DFT results

Compound & Symmetry & Case & experiment & Theory & Remark & Result \\
\hline
orthorhombic HfNb₂TiO₈ & Cmm2 & - & - & PBEsol & doubtful: the average over energy may be far from the value at the Fermi level itself, and can even change the other way & density of states within about 0.4 eV of the Fermi level 0.474 states/eV per atom \\
hexagonal Si₂CGe & P-6m2 & at 2 GPa & - & rev-vdW-DF2 & - & lattice constant a 3.617 Å; lattice constant c 6.626 Å; density 3.115 g/cm³; mean distance to the nearest neighbour 2.088 Å; shortest distance from Ge to its first shell of neighbours 2.088 Å; longest distance from Ge to its first shell of neighbours 2.088 Å \\
tetragonal NiCu₃ & I4/mmm & - & - & MACE-MPA-0 (machine-learned potential) & without LO-TO splitting & highest zone-center phonon frequency 244 cm⁻¹ \\
cubic Hf₅SiN₈ & F-43m & - & - & PET-OMAD-S (machine-learned potential) & - & lowest optical phonon at the zone centre (negative if imaginary) 60.05 cm⁻¹ \\
tetragonal LaCd₄ & I4/mmm & +5.4% shear strain between [100] and [001] & - & LDA & - & density of states within about 0.2 eV of the Fermi level 0.724 states/eV per atom; energy relative to the unstrained cell 6.040 meV/atom; shear stress 1.481 GPa \\
zinc-blende boron phosphide & F-43m & -1% uniaxial strain along [110] & - & r²SCAN & - & energy relative to the unstrained cell 1.536 meV/atom; uniaxial stress, positive in tension -4.106 GPa \\
C15 yttrium dialuminide & - & - & - & r²SCAN & - & density of states within about 0.2 eV of the Fermi level 0.578 states/eV per atom \\
trigonal PbSiGe₂ & P3m1 & - & - & PBEsol & - & volume 26.1 Å³ per atom \\
rhombohedral InGa₃P₂Sb₂ & R3m & on the lattice of InGa3As2Sb2 & - & LDA & - & density of states within about 0.2 eV of the Fermi level 0.041 states/eV per atom \\
trigonal CaBe₂As₂ & P-3m1 & -1% uniaxial strain along [0001] & - & PBEsol & without LO-TO splitting & highest zone-center phonon frequency 475 cm⁻¹ \\
orthorhombic PbZrO₃ (PZO) & Amm2 & - & - & PBE & - & computed smallest direct gap 2.921 eV \\
rhombohedral Zr₂Ni₈AgGa & R3m & - & - & SevenNet-l3i5 (machine-learned potential) & - & shear modulus (Hill average) 51.72 GPa; Young's modulus (Hill average) 142.5 GPa; elastic constant C11 274.0 GPa; elastic constant C12 160.6 GPa; elastic constant C13 147.5 GPa; elastic constant C33 288.1 GPa \\
BiVAl2O6 & R3 & - & - & HSE06 & - & computed band gap 0.00 eV \\
K2MnF4 & I4/mmm & - & - & LDA & - & volume 15.2 Å³ per atom \\
Bi2Te2Se & R-3m & -3% biaxial strain in the (0001) plane & - & SevenNet-0+D3(BJ) (machine-learned potential) & - & volume 30.9 Å³ per atom \\
monoclinic SnCSiO₆ & P2 & - & - & LDA & - & mean electron effective mass 0.64 electron masses \\
orthorhombic PdFe₂ & Fmmm & on the lattice of MnFe2 & - & PBE & - & net magnetic moment 1.68 μB per atom \\
monoclinic SnWO₅ & Pm & -0.5% biaxial strain in the (001) plane & - & PBEsol & - & volume 13.5 Å³ per atom \\
rhombohedral ScGa₃O₆ & R3 & - & - & PBE & - & density 5.496 g/cm³; mean distance to the nearest neighbour 1.967 Å; lattice constant a 5.142 Å; lattice constant c 13.86 Å; mean distance from the Ga site to its 6 nearest neighbours 2.041 Å \\
Ge2Ga2Te5 & P-3m1 & at 3 GPa & - & rVV10 & - & density of states at the Fermi level 0.399 states/eV per atom \\
cubic BTO & Pm-3m & - & band gap 3.41 eV (thermal gap from high-temperature equilibrium conductivity (above 600 C), conductivity minimum vs PO2) & r2SCANh & - & computed band gap 2.97 eV \\
rhombohedral Zr₂Co₂PSb & R3m & - & - & PBE & - & bulk modulus 148 GPa \\
Sb₂Se₂Te & - & two-dimensional structure, -1.5% biaxial strain in its plane & - & PBE & - & lowest optical phonon at the zone centre (negative if imaginary) 44.90 cm⁻¹ \\
trigonal W₂MoS₄Se₂ & P3m1 & -2% uniaxial strain along [0001] & - & GFN1-xTB (tight binding) & - & mean electron effective mass 0.82 electron masses \\